Calculated properties

SnAl$_2$Ga$_3$La$_3$O$_{14}$ (space group P321) was studied in r²SCANh, where its calculated minimum vertical gap between the valence and conduction bands equals 5.52 eV, its theoretical density equals 5.66 g/cc and its E$_{compound}$ − E$_{competing}$ phases equals 17 meV per atom.